Simulation summary

- rhombohedral calcium monouranate: r2SCAN meta-GGA in-plane (ab) hole effective mass 1.8 m₀, hole eff. mass (c direction) 4.4 m₀
- Sc2PdGe2 in C2/m, No. 12: r2SCAN meta-GGA DOS at the Fermi level 0.49 per eV per atom
- C10H16O4 in P-1, No. 2: r2SCAN+rVV10 theoretical V(∂Eg^dir/∂V) -3.05 eV, hydrostatic bulk modulus 14.7 GPa
- Hf2GaN in R3m, No. 160: r2SCAN meta-GGA reflectance at a wavelength of 450 nm 50 %, reflectance at a wavelength of 550 nm 49 %, reflectance at a wavelength of 633 nm 50 %, reflectance at a wavelength of 650 nm 51 %
- Co2CrGe in P4/mmm, No. 123: r2SCAN meta-GGA 3d-projected local density of states at the Fermi level per eV per cobalt atom 0.21, 3d-projected local density of states at the Fermi level per eV per chromium atom 0.63, 4s-projected local density of states at the Fermi level per eV per germanium atom 0.034, 4p-projected local density of states at the Fermi level per eV per germanium atom 0.065
- SrCa2N in R-3m: r2SCAN+rVV10 ε′(633 nm) -2.6, ε2 at 633 nm 6.2
- HfNbMnCo in F-43m, No. 216: r2SCAN meta-GGA μ0M 0.23 T, spin polarization at EF 66 %
- Hf6RuSi2 in P-62m: r2SCAN meta-GGA Ru-site Vzz 16.8 ×10²¹ V/m², asymmetry parameter of the electric field gradient at Ru 0.00, magnitude of the Ru quadrupole coupling constant 187 MHz, highest nuclear quadrupole resonance frequency of ruthenium 56.0 MHz, Si-site Vzz 2.66 ×10²¹ V/m², asymmetry parameter of the electric field gradient at Si 0.00
- PdAu6 in P4/mmm: r2SCAN meta-GGA electronic density of states N(EF) with SO coupling 0.30 per eV per atom
- VRh2Zn in P4/mmm: r2SCAN meta-GGA formation enthalpy -0.4 eV per atom
- Pr9Sb5O5 in P4/n, No. 85: r2SCAN+rVV10 reflectance at a wavelength of 450 nm 34 %, reflectance at a wavelength of 550 nm 37 %, reflectance at a wavelength of 633 nm 34 %, reflectance at a wavelength of 650 nm 33 %
- Ti4NbCo5 in P4/mmm, No. 123: r2SCAN meta-GGA Im ε_inter at ħω = 3 eV 28, Im ε_inter at ħω = 5 eV 9.7
- Sc2Ti in C2/m, No. 12: r2SCAN meta-GGA 3d-projected local density of states at the Fermi level per eV per scandium atom 0.52, 3d-projected local density of states at the Fermi level per eV per titanium atom 0.57
- EuGd4N5 in I4/mmm, No. 139: r2SCAN meta-GGA shortest Gd–N bond length 2.45 angstrom, shortest Eu–N bond length 2.50 angstrom
- KZnNpO5 in C2/c, No. 15: r2SCAN+SOC valence-band spin splitting 0.00 meV, coefficient α of the SOC-induced valence-band spin splitting 0.00 eV Å, conduction band spin-splitting energy 0.00 meV, conduction-band spin-splitting coefficient α 0.00 eV Å
- Ba2Fe6O11 in Pnnm: HSE06 hybrid DFT theoretical electronic band gap 3.2 eV
- Li6BeO4 in P63mc, No. 186: r2SCAN meta-GGA me* in the ab plane 0.88 m₀, electron mass parallel to the c-axis 1.5 m₀
- KMnCuAs2 in I-4m2, No. 119: HSE06 hybrid DFT theoretical band gap in one spin channel 1.83 eV
- CsAcNb2O7 in P4/mmm, No. 123: r2SCAN meta-GGA me* in the ab plane 0.38 m₀
- NH4CdPO4·H2O in Pnma, No. 62: r2SCAN+rVV10 energy above hull (E_hull) 0.0 meV atom⁻¹, cohesive energy 4.05 eV per atom, mass per unit volume 3.19 g/cm³; vs measured: NH4CdPO4(H2O) (orthorhombic): density = 3.11 g/cm³
- Cs3BaCa2H9 in P-3m1, No. 164: r2SCAN meta-GGA average Bader volume of Cs 39.1 Å^3, average Bader volume of Ba 28.4 Å^3, average Bader volume of Ca 14.7 Å^3, average Bader volume of H 16.8 Å^3
- Na3In3VCl8 in R-3m: r2SCAN+U+rVV10 electron effective mass mn* (density of states) 0.54 m₀, effective density of states at the conduction band edge at room temperature 1e+19 per cm³, energy distance to the next-lowest conduction band with the same spin orientation 0.54 eV, opposite-spin CB edge relative to the overall CB minimum 0.01 eV, hole eff. mass 4.4 m₀, density of states effective mass of holes 9.0 m₀
- CsBiHgBr6 in P312, No. 149: r2SCAN meta-GGA r2SCAN Eg w/o SOC 2.89 eV
- BaLaPd4Sn2 in P-6m2: r2SCAN meta-GGA abs. cross section per particle volume (small sphere in water, 400–700 nm) 26 μm²/μm³, abs. cross section per particle volume (small sphere in water, 700–1350 nm) 8.8 μm²/μm³